Calculated properties

At the HSE06 on r2SCAN+rVV10 geometries level, a freestanding (001)-oriented ZrO2 thin film 6 cation layers thick, cut from the ferroelectric orthorhombic Pca2_1 phase (polar axis c, 1×2 cell, with 1 × (F⁻ added on the positive face and O replaced by F on the negative face) per 53 Å² cell) (remark: not checked against measurements; the k-mesh can miss a band edge) shows an ionization energy I at the face with positive polarization charge of 8.94 eV, an ionisation energy at the polarisation's negative face of 8.41 eV, an electron affinity of the positive polar surface of 3.81 eV, an electron affinity E_vac − E_C on the side with negative bound polarization charge of 3.28 eV and a calculated band gap (counting any surface states) of 5.1 eV. At the HSE06-D3(BJ)//r2SCAN+rVV10 level, the reaction Ga* + 3 F* + 3 SiCl4(g) → Ga vacancy + GaCl3(g) + 3 SiFCl3(g) at a top Ga atom (originally bonded to 5 F) on amorphous GaF3 (1.39 nm² cell) (remark: r2SCAN+rVV10 missed its lab check on which materials etch; one site of one small amorphous model) shows a ΔE_rxn per atom removed (overall reaction) of 0.13 eV. At the HSE06 hybrid DFT level, H interstitial in amorphous InGaZnO4 (cooling rate 270 K/ps) (168-atom sample no. 7) (remark: a learned potential made the glass; the activation energy is too high, to judge by measurements) shows an E_m (long-range, from the deepest site), q = +1 of 1.40 eV. According to RPBE ΔSCF on r2SCAN+rVV10 geometries, a surface Co atom (bonded to H and 9 Co; level with the adsorbate-free surface's top heavy atom; one of 6 alike) beside reacted AsH3 (split into As (on Co) and 3 × H (on Co)) on bare Co(0001) (coverage 1.19 per nm²) (remark: its lab check passed, but had no case like this; other products may be lower; about the mean of a spin-split line) has a Co 2p3/2 chemical shift referenced to the substrate's own Co 2p3/2 line of -0.14 eV.